With r2SCAN+rVV10, we obtain for F-bearing a-SiO2 in a rearranged geometry after 1:2 exchange of O for F at 1.4 O sites/nm² (1.45 nm² cell) (remark: one patch of a glass that a learned potential made) an avg. Bader partial charge, added F on 1 Si of -0.86 e and a mean length of the F-Si bonds formed by added F with Si coordination number 1 of 1.571 Å.

Calculations on Ti(CH3)Cl3 + SiH2 → Ti(SiH2CH3)Cl3 (insertion, gas phase) with PW6B95-D3(BJ)//ωB97X-D3(BJ) (remark: the same calculation in ωB97M-V missed its lab check on transition metals' reaction enthalpies) yield a ΔHr(T = 298 K) of -234.1 kJ mol⁻¹.

Calculations on tetragonal (P42/nmc) ZrO2 with La on 3.12% of the cation sites, Al on 3.12% of the cation sites and compensating vacancies on 1.56% of the O sites (stress-free, one quasi-random Zr30LaAlO63 cell) with PBEsol (remark: not checked against measurements) yield a smallest pseudocubic lattice constant of 5.083 Å, an intermediate pseudocubic lattice parameter of 5.087 Å and a length of the longest pseudocubic cell edge of 5.173 Å.

With transition-state theory on optB88-vdW//r2SCAN+rVV10, we obtain for the reaction OctSH → C8H17S* + H* (by S-H scission; OctSH = 1-octanethiol) on clean (110) surface of molybdenum (1.54 nm² cell, gas at 10 Pa) (remark: r2SCAN+rVV10 missed its lab check on sticking probabilities; an upper limit; no saddle was found) a log₁₀ of the net reaction rate per surface site (s⁻¹) at 150 °C, side reactions ignored of 4.3, a log₁₀ of the net reaction rate per surface site (s⁻¹) at 250 °C, side reactions ignored of 4.3, a log₁₀ of the net reaction rate per surface site (s⁻¹) at 350 °C, side reactions ignored of 4.2 and a log₁₀ of the net reaction rate per surface site (s⁻¹) at 450 °C, side reactions ignored of 4.2.

With HSE06 ΔSCF on r2SCAN+rVV10 geometries, we obtain for a surface O atom (bonded to H and 2 Al, and to Hf of the adsorbate; donating an H bond to O; 1.3 Å below the adsorbate-free surface's top heavy atom) beside intact adsorbed HfBr4 on amorphous Al2O3 with 7.2 OH per nm² (coverage 0.90 per nm²) (remark: its lab check passed, but had no case like this; one small patch, and a learned potential made the glass; the surface is metastable, as it has a lower form; a bond of the surface opens) an O 1s binding energy (referenced to the vacuum level of the adsorbate-free surface, calibrated to one measured line) of 537.29 eV and an O 1s core-level shift with respect to the substrate line of 1.30 eV.

Calculations on Br⁻ formation via the gas-phase ion-pair process HfBr + e → Br⁻ + Hf⁺ + e with PBE0-D3(BJ)//ωB97X-D3(BJ) (remark: not checked against measurements; includes a large, rough spin-orbit shift; an atom's spin-orbit lowering may be too small) yield a thermochemical threshold at 0 K of 7.65 eV.

Calculations on cubic Laves phase Al2La (Fd-3m) (r2SCAN structure) with LAK yield a ballistic-limit conductance per cross-sectional area, current crossing the (001) plane of 0.447 ×10¹⁵ S/m², a ballistic-limit conductance per cross-sectional area, current crossing the (110) plane of 0.442 ×10¹⁵ S/m² and a ballistic-limit conductance per cross-sectional area, current crossing the (111) plane of 0.447 ×10¹⁵ S/m².

Calculations on the reaction Cl(surface) + 1/2 F2(g) → F(surface) + 1/2 Cl2(g) on Si(111) with top-site Cl termination (one Cl per top Si atom) and 2.6 F per nm² substituted for Cl (1.15 nm² cell) with r2SCAN+rVV10 (remark: this method missed its lab check on metals) yield a mean differential reaction energy over the range from zero to this coverage of -2.03 eV.

Calculations on PO(OMe)3 adsorbed on bare Cu(111) (coverage 1.14 per nm², intact) with rev-vdW-DF2 (remark: the same calculation in r2SCAN+rVV10 missed its lab check) yield a ΔE_ads (negative means binding) of -0.77 eV.

With ωB97M-V//ωB97X-D3(BJ), we obtain for the H⁻ + TaF⁺ ion-pair channel of gas-phase TaHF under electron impact (remark: not checked against measurements; a ground state's spin is unsure) a thermochemical threshold at 0 K of 9.66 eV.

Calculations on the etch step *Au + *Br → AuBr(g) (the Au is an adatom, and takes Br from the terrace) on (111) surface of gold carrying 0.9 Br per nm² on the terrace (1.16 nm² cell) with rev-vdW-DF2//r2SCAN+rVV10 (remark: not checked against measurements) yield a reaction energy of the product desorption step of 2.33 eV.

With r2SCAN on HSE06 geometries, we obtain for an oxygen divacancy (V_O–V_O) in bixbyite yttrium sesquioxide (charge -1, spin 1/2, about C2 symmetry, nucleus: O with 4 Y at 2.22 to 2.34 Å, 2.34 Å from the atom with the most spin, mean of 2 alike) a ¹⁷O quadrupole coupling constant of -1.13 MHz and a Voronoi atomic spin population ρ of 0.054 electrons.

With ωB97M-V//ωB97X-D3(BJ), we obtain for gas-phase abstraction from SiH2I2 by atomic hydrogen to form SiH2I and HI an Eckart transmission coefficient for the highest-energy transition state at 100 °C of 1, an Eckart transmission coefficient for the highest-energy transition state at 200 °C of 1, an Eckart transmission coefficient for the highest-energy transition state at 300 °C of 1 and an Eckart transmission coefficient for the highest-energy transition state at 400 °C of 1.

Calculations on the reaction La-O + H2O → La-OH + H-O of one molecule with one La-O bond in amorphous LaAlO3 (at one 2.5 Å bond picked for a low transition state, with the attacked La bonded to 6 O, and the leaving O to 1 Al and 3 La at angles of 91°, 111° and 141° to the bond) with PBE0-D3(BJ) on r2SCAN+rVV10 geometries (remark: the same calculation in r2SCAN+rVV10 missed its lab check on reaction energies; a learned potential made the glass; other bonds change too; the search is unsure in glasses with a metal; the attacked bond doesn't fully break) yield a ΔEr with respect to the isolated gas molecule and the empty glass host (exothermic if < 0) of -1.48 eV.

Calculations on the gas-phase reaction MoI4 + NH3 → MoI3(NH2) + HI with CCSD(T)//PBE0-D3(BJ) (remark: not checked against measurements; the barrier from the reactants' complex may be much higher) yield a one-step activation enthalpy at 298 K relative to the separated reactants of 77.4 kJ mol⁻¹.

Calculations on the reaction [S]* + SiH(NMe2)3 → NMe2* + [S]SiH(NMe2)2* (SiH(NMe2)3 = tris(dimethylamino)silane) at a full inhibitor layer of butanethiol (bound by BuSH → C4H9* + S* + ½ H2; 2.7 per nm²) on clean (110) surface of tungsten (1.48 nm² cell, gas at 10 Pa) with transition-state theory on rev-vdW-DF2//r2SCAN+rVV10 (remark: not checked against measurements; an unconfirmed saddle; with estimated vibrations) yield a base-10 logarithm of the unimolecular rate constant from the adsorbed state in s⁻¹ at 250 °C of -18.4.